{"compound": "SnSb2Te4", "space_group": "R-3m", "system": "-1% uniaxial strain along [1-100]", "method": "r2SCAN+rVV10", "energy relative to the unstrained cell [meV/atom]": 0.587, "uniaxial stress, positive in tension [GPa]": -0.560}
{"compound": "TiZnIn2", "space_group": "P4/mmm", "method": "AM05", "volume [Å³/atom]": 18.1}
{"compound": "GaN (gallium nitride)", "space_group": "P4_2/mnm", "system": "at 4 GPa", "method": "PET-MAD-S 1.6 (machine-learned potential)", "mean lattice thermal conductivity at 300 K [W/(m K)]": 130.6, "lattice thermal conductivity across the c axis at 300 K [W/(m K)]": 118.3, "lattice thermal conductivity along the c axis at 300 K [W/(m K)]": 155.2, "mean lattice thermal conductivity at 300 K with a single isotope of each element [W/(m K)]": 142.3, "expt.": "GaN (P63mc): thermal conductivity = 2 W/(cm K), or 200 W/(m K) (single crystal, 1e+18 carriers per cm³, in the basal plane, 298 K, n-type, laser flash); GaN (P63mc) at ambient pressure: thermal conductivity = 2 W/(cm K) (approximate), thermal conductivity = 200 W/(m K) (along c)"}
{"compound": "CsRbSn2F6", "space_group": "Amm2", "method": "GGA-PBEsol", "calculated band gap [eV]": 2.41}
{"compound": "K2TiRuO6", "space_group": "Fm-3m", "method": "HSE", "bulk modulus [GPa]": 189}
{"compound": "low-pressure magnesium boron nitride", "system": "-3% biaxial strain in the (0001) plane", "method": "GGA-PBEsol", "calculated band gap [eV]": 1.63}
{"compound": "PbZn3TeS3", "space_group": "Pm", "method": "r²SCAN", "calculated band gap [eV]": 1.59}
{"compound": "CaCoF6", "space_group": "R-3m", "method": "PET-OMat-S (machine-learned potential)", "remark": "doubtful: the cell is unstable against strain in DFT", "elastic constant C11 [GPa]": 25.05, "elastic constant C12 [GPa]": 78.28, "elastic constant C13 [GPa]": 52.65, "elastic constant C33 [GPa]": 148.8, "elastic constant C44 [GPa]": 13.73}
{"compound": "moganite (silica)", "method": "GGA-PBEsol", "lowest optical phonon at the zone centre (negative if imaginary) [cm⁻¹]": 57.24, "mean electronic relative permittivity": 2.464, "long-wavelength refractive index (mean over directions)": 1.570, "expt.": "SiO2 (amorphous, fused silica glass): refractive index = 1.458 (at 589 nm); SiO2 (α-quartz, P3121): electronic permittivity = 2.4"}
{"compound": "GeSbAs2", "space_group": "Cm", "method": "r²SCAN", "lowest optical phonon at the zone centre (negative if imaginary) [cm⁻¹]": 73.83}
{"compound": "CdZn2S2Se", "space_group": "C222", "system": "+1% biaxial strain in the (001) plane", "method": "HISS", "calculated band gap [eV]": 2.37}
{"compound": "CaYCuSe3", "space_group": "Cmcm", "method": "LDA", "remark": "doubtful: it includes the strain energy of another functional's geometry", "energy of formation [eV/atom]": -1.54}
{"compound": "SrMgO2", "space_group": "P3_121", "method": "GGA-PBEsol", "lowest optical phonon at the zone centre (negative if imaginary) [cm⁻¹]": 54.18, "mean electronic relative permittivity": 3.409, "long-wavelength refractive index (mean over directions)": 1.846, "birefringence (extraordinary less ordinary index)": 0.012}
{"compound": "SrCa4Bi2O2", "space_group": "Pmm2", "method": "r²SCAN", "energy of formation [eV/atom]": -1.97}
{"compound": "SrScPO", "space_group": "Pmc21", "method": "GGA-PBEsol", "energy of formation [eV/atom]": -2.12}
{"compound": "Nb3VP4", "space_group": "P3m1", "method": "PET-OMat-S (machine-learned potential)", "remark": "doubtful: it relaxed to a cell whose proportions differ from the given one's by over 8%", "energy of formation [eV/atom]": -0.72}